pristine anatase TiO2(001), etch step CF4(g) → CF3 (on 1 O and 1 Ti) + F (on 1 Ti), with the surface's Ti-O parted (CF4 breaking its C-F bond), 1.28 nm² slab cell
functional: rev-vdW-DF2//r2SCAN+rVV10
remark: not checked against measurements; a higher saddle may lie on the way; the saddle covers only a later part of the step; the saddle covers only part of the step; the surface is metastable, as it has a lower form
Eb,rev: 3.77 eV

Ge (Fd-3m), (100) slab, slab thickness 19.9 Å, relaxed 1×1 surface cell, interlayer spacing at the cut 1.42 Å
functional: DFT (r2SCAN)
work function Φ: 4.6 eV
observed: Ge (diamond, Fd-3m): work function = 5 eV

α-Al2O3, Ir_i center, charge state 0, total spin 1/2, approximate point group C1
functional: PBEsol on HSE06 geometries
remark: this charge is never the stable one
sum of Al atomic spin populations: 0.00 electrons
sum of Ir atomic spin populations: 0.69 electrons
sum of O atomic spin populations: 0.30 electrons

bare Ni(111), ordered monolayer of the thiol C11H22S (R-SH → RS* + ½ H2, R = undec-10-enyl), 5.5 molecules per nm², 2 per cell
functional: rev-vdW-DF2
remark: this kind of calculation missed its lab check
z_max(molecules) − z_max(uncoated surface), excluding H atoms: 14.9 Å

In and La co-doped wurtzite AlN (12.5% and 12.5% of cation sites, respectively), stress-free, single Al36In6La6N48 special quasirandom structure, collective polarization reversal through the hexagonal-BN-like intermediate
functional: r2SCAN+rVV10
anion switching displacement relative to the cations (mean): 1.220 Å
effective charge of an anion over its travel: -2.97 e

Hf-site Al near the a-HfO2/a-SiO2 interface, 0.2 Å into the amorphous HfO2 from interface 2, at a site bonded to 7 O, Fermi level at the VBM of amorphous HfO2, against fcc Al and hcp Hf
functional: DFT (r2SCAN)
remark: one site in one model; not converged with the cell's size; not checked against measurements
formation energy for a defect charge of -1: 4.33 eV

W occupying an Al site at the coincidence-site-lattice Σ7 (321)[-111] symmetric tilt boundary in CsCl-type NiAl, solute on the Al site 0.5 Å away from the interface plane, boundary area of 0.92 nm² per solute atom
functional: DFT (r2SCAN)
remark: not checked against measurements
E_seg vs. substitutional solute in bulk NiAl (E_seg < 0: segregation favored): -0.41 eV

rutile GeO2, Nb_Ge center, global-minimum configuration found for each charge state
functional: DFT (r2SCAN)
remark: not checked against measurements
relaxation volume (charge state +1, electron reservoir at the VBM): 7.5 Å^3
trace of the relaxation volume tensor for q = +1, EF at the CBM: 15.7 Å^3
rate of change of the formation energy with equibiaxial tensile strain in (001), charge +1, Fermi level at the top of the valence band: -121 meV/%
strain derivative of the defect formation energy under uniaxial tension along [100], charge state +1, Fermi level at the VBM: -32 meV/%

Al1 Mo3 (Pm-3n), vanadium dopant on a Mo site, Δμi ≤ 0 and vacancy E_f ≥ 0 as the only bounds on the rich limits, no limits from other compounds
functional: DFT (r2SCAN)
remark: not checked against measurements
solution energy of V under Mo-rich conditions, relative to bulk V: -0.18 eV
solution energy of V under Al-rich conditions, relative to bulk V: -0.52 eV

wurtzite GaN (P63mc), Cd on Ga's site next to a vacancy of Ga, net spin 1 μB at charge +1 and 0 μB at charge 0
functional: DD-r2SCAN
remark: the same atoms are lower as another defect
configuration coordinate displacement ΔQ for the +1/0 transition: 1.91 amu^½ Å
max. atomic displacement, +1/0: 0.13 Å

cubic diamond (C), C_i center, charge +1, D2 but nearly D2d symmetry, atom: the defect's C, with 3 C as neighbours
functional: DFT (r2SCAN)
Einstein frequency along the stiffest axis (all other atoms fixed): 1461 1/cm
Einstein wavenumber along the intermediate principal axis (all other atoms fixed): 1177 1/cm
single-atom vibrational frequency in the softest direction with all other atoms frozen: 621 1/cm

bare tetragonal SrTiO3(001), SrO-ended, ordered monolayer of the carboxylic acid C11H5F17O2 (R-COOH → RCOO* + H*, R = 1H,1H,2H,2H-perfluorodecyl, H* on a surface anion), surface density 2.2 molecules per nm², 2 in each cell
functional: r2SCAN+rVV10 on rev-vdW-DF2 geometries
remark: this kind of calculation missed its lab check; such changes were mostly too negative
ΔWF upon coating (vacuum-level offset, band bending not included): 1.74 eV

breakdown of CHCHCCHCHC already adsorbed on rhodium (100) into CHCHCCHCH* and adsorbed C
functional: r2SCAN+rVV10//rev-vdW-DF2
remark: the same calculation in rev-vdW-DF2 missed its lab check
intrinsic activation energy of the surface step, from the adsorbed reactant: 0.66 eV

CuInP2S6-type monolayer of CuGaP2Se6 in its polar form, dipole up, D/ε0 applied along the layer normal, positive up, atoms held in place
functional: DFT (LDA)
remark: not checked against measurements
theoretical energy band gap for an external field strength of -2 V/nm: 0.910 eV
theoretical energy band gap for an external field strength of -1 V/nm: 0.909 eV
theoretical energy band gap for an external field strength of -0.4 V/nm: 0.908 eV
theoretical energy band gap for an external field strength of 0 V/nm: 0.907 eV
theoretical energy band gap for an external field strength of 0.4 V/nm: 0.906 eV
theoretical energy band gap for an external field strength of 1 V/nm: 0.904 eV

ordered GeSe0.75S0.25 (P-1), Li_Ge center, chemically ordered alloy, 2i lattice site, coordination shell of 1 S and 2 Se with mean radius 2.53 Å
functional: HSE06 + a hydrogenic model with r2SCAN's band mass
remark: not checked against measurements
E(0/1-) - E_VBM: 0.04 eV
E_CBM - E(0/1-): 1.42 eV

amorphous-phase Sc2O3, one Kr atom, at one cell's bottleneck, in a ring of 5 Sc and 5 O atoms, centred 1.29 Å from the nearest atom of the undisturbed glass, closest contact Kr to O 2.54 Å
functional: transition-state theory on r2SCAN+rVV10
remark: not checked against measurements; a learned potential made the glass; bonds of the glass change; a lower path may be missing; uncertain by an order of magnitude or more; a real film may be far more permeable
log10 of that cell's dilute-gas permeability in mol/(m s Pa) at 25 °C: -113.8
log10 of that cell's dilute-gas permeability in mol/(m s Pa) at 200 °C: -77.0
log10 of that cell's dilute-gas permeability in mol/(m s Pa) at 400 °C: -58.4

Mg3CdTe4 (P-43m), Nb on Mg's site, an ordered alloy
functional: r2SCAN+rVV10
QTAIM charge of the Nb atom with the defect in the +3 charge state: 1.46 e
QTAIM charge of the Nb atom with the defect in the +2 charge state: 1.38 e
QTAIM charge of the Nb atom with the defect in the +1 charge state: 1.25 e
QTAIM charge of the Nb atom with the defect in the 0 charge state: 1.04 e

a-In–Ga–Zn–O with cation ratio In:Ga:Zn = 10:1:1, In atom (neighbours O at 2.11, 2.24, 2.24, 2.33 and 2.38 Å; H at 1.76 Å; nearest metal Zn at 3.13 Å; 1.76 Å from the defect) at interstitial H (charge -1; as H on metal; nearest metals In at 1.8 Å, Zn at 2.7 Å, In at 2.9 Å, In at 3.3 Å and Ga at 3.3 Å)
functional: LAK on r2SCAN geometries
remark: such values missed their lab check, which had only other elements; a learned potential made the glass; the structure isn't a minimum in HSE06; usually not the lowest form at this charge
quadrupole coupling constant C_Q of ¹¹⁵In: -323 MHz
EFG asymmetry parameter η: 0.59

amorphous InGaZnO4 with a surface OH density of 6.9 nm⁻², band of the O-H stretch of OH bonded to Ga and In (one mode per cell) at the reacting site after the step O-SiH2(NHtBu)* + H2O → O-SiH2(OH)* + tBuNH2 (earlier: SiH2(NHtBu)2 binds at O-H and loses NHtBu as tBuNH2), 1.2 nm² per periodic cell
functional: rev-vdW-DF2
remark: such values missed their lab check in r2SCAN+rVV10; one small patch, and a learned potential made the glass; the product may have lower forms
harmonic normal-mode frequency: 3619 1/cm

chlorine incorporated in place of oxygen in an amorphous In-Zn-O network (In-to-Zn ratio of 5 to 1), averaged over sites
functional: DD-PBE0
remark: a learned potential made the glass; not checked against measurements; the sites that gave a value needn't be typical; some of the neutral vacancies are shallow in r2SCAN, and may ionise in a larger cell
Fermi level, counted upwards from the conduction band minimum, at which the ion takes two electrons and parts into a neutral O vacancy and a distant ion (charge +1): 0.92 eV

beta-Ga2O3 (C2/m), Ca_Ga-V_O complex, defect charge +1, on the Ga site with 4 O neighbours at 1.84–1.87 Å, the O site with 3 Ga neighbours at 1.84–1.94 Å and the Ga site with 6 O neighbours at 1.94–2.07 Å
functional: DFT (r2SCAN)
net Bader charge of one oxygen atom located 4.4 Å from the centre of the defect: -1.31 e
net Bader charge of one gallium atom located 4.6 Å from the centre of the defect: 1.87 e

a-In–Ga–Zn–O with cation ratio In:Ga:Zn = 1:2:1, Zn atom (neighbours O at 1.92, 1.93 and 1.94 Å; H at 1.76 Å; nearest metal Zn at 3.12 Å; 1.76 Å from the defect) at an O vacancy holding two H (charge +2; as one H on metal and a hydroxyl; the missing O was bonded to 2 In, 1 Ga and 1 Zn; nearest metals Zn at 2.0 Å, In at 2.2 Å, In at 2.3 Å, Ga at 2.5 Å and In at 3.4 Å)
functional: LAK on r2SCAN geometries
remark: such values missed their lab check; a learned potential made the glass
⁶⁷Zn NQCC (C_Q): 18.6 MHz
EFG asymmetry parameter η: 0.48

the gas-phase insertion Ta(CH3)3Cl2 + GeH2 → Ta(GeH2Cl)(CH3)3Cl
functional: r2SCAN-D4//ωB97X-D3(BJ)
remark: the same calculation in ωB97M-V missed its lab check on transition metals' reaction enthalpies; the bond is only partly broken in the product
ΔH of reaction at 298 K: -108.2 kJ/mol

amorphous In-Zn mixed oxide with a molar In-to-Zn ratio of 2:1, In atom (bonded to 5 O; 3.97 Å from the defect) at two interstitial H from a split H2 (charge 0; as one H on metal and a hydroxyl; the metals nearest to either H are Zn at 1.8 Å, In at 2.0 Å, Zn at 2.5 Å, In at 2.6 Å and In at 2.6 Å)
functional: DFT (r2SCAN)
remark: not checked against measurements; a learned potential made the glass; with the core hole its sign may differ
initial-state In 1s core-level binding energy shift relative to the In average in the defect-free film: -0.18 eV
initial-state contribution to the In 1s binding energy shift, referenced to the same atom with no defect present: 0.06 eV

amorphous-phase La2O3, reaction La-O + H2 → La-H + H-O of one molecule with one La-O bond, one typical site with d(La–O) = 2.86 Å, CN(attacked La) = 8 O, CN(leaving O) = 4 La, ∠La–O–La = 92°, 93° and 159° to this bond
functional: r2SCAN+rVV10
remark: a learned potential made the glass; other bonds change too; the molecule falls apart with no barrier
reaction-energy zero-point correction ΔZPE (free gas and pristine glass as reference): 0.20 eV

c-In2O3, Ru_In center, indium site having 6 oxygen neighbours, mean distance 2.18 Å, excess of spin-up over spin-down worth 3 μB at charge +2 and 2 μB at charge +1
functional: hybrid DFT (HSE06)
remark: the host also self-traps holes; such values missed their lab check
emission FWHM at 0 K for hole capture in charge state +1: 0.45 eV

molybdenite (MoS2) (P63/mmc), C_S-C_S complex, 2H polytype, at the measured lattice, charge -1, D3h symmetry, local vibrational mode: the highest of 5, shared by the defect's C and C
functional: DFT (r2SCAN)
mode frequency (harmonic): 710 1/cm
harmonic frequency with both ¹²C atoms of the defect replaced by ¹³C: 684 1/cm

w-AlN, Ca_Al-Sc_Al complex, charge +1, spin 1, about Cs symmetry, nucleus: Al with 4 N at 1.86 to 1.90 Å, 1.9 Å from the atom with the most spin, mean of 2 alike
functional: PBEsol on HSE06 geometries
e²qQ/h of ²⁷Al: 5.12 MHz
spin-up minus spin-down electron count in the atom's Voronoi cell: -0.001 electrons

individual Au adatom on Ti(0001) at +1.5% (tensile) in-plane biaxial strain
functional: DFT-PBEsol
distance to the closest Ti atom at the transition state for the easiest surface hop: 2.59 Å
perpendicular height at the transition state for the most favourable hop, referenced to the clean surface's highest atom: 1.93 Å
adatom local spin magnetic moment, magnitude, by Hirshfeld analysis at the saddle of the minimum-barrier hop: 0.01 μ_B

a-In–Ga–Zn–O with cation ratio In:Ga:Zn = 1:3:6, Ga atom (bonded to 4 O at 1.83 to 1.89 Å), quenched sample no. 7, free of defects
functional: r2SCAN with semicore states
remark: such values missed their lab check; a learned potential made the glass
nuclear quadrupole coupling constant C_Q of ⁷¹Ga: 8.9 MHz

clean TiC(100), ordered monolayer of the thiol C4H10S (R-SH → RS* + ½ H2, R = butyl), surface density 5.36 molecules per nm², 1 in each cell
functional: r2SCAN+rVV10 on rev-vdW-DF2 geometries
remark: this kind of calculation missed its lab check; such changes were mostly too negative
Φ_coated − Φ_uncoated: -2.22 eV

amorphous In-Zn mixed oxide with a molar In-to-Zn ratio of 1:1, O atom (bonded to 3 In and 1 Zn; 3.70 Å from the defect) at interstitial H (charge -1; as a hydroxyl; nearest metals In at 2.5 Å, In at 2.7 Å, In at 2.8 Å, In at 2.8 Å and In at 3.1 Å)
functional: LAK on r2SCAN geometries
remark: such values missed their lab check; a learned potential made the glass; it may ionize in a larger cell; metals trap two of the electrons, and in HSE06 such forms are almost never as stable as charge +1
C_Q (e²qQ/h) of ¹⁷O: 2.76 MHz